S2Sn [R-3m, No. 166], Be_{Sn} (site 2 of 2), 1 out of 12; DD-r2SCANH; calculated largest E_g near the Fermi energy 2.162 eV; calculated HOMO-LUMO gap 2.162 eV; vs experimental value: undoped S2Sn (hexagonal, P-3m1): band gap 2.3 eV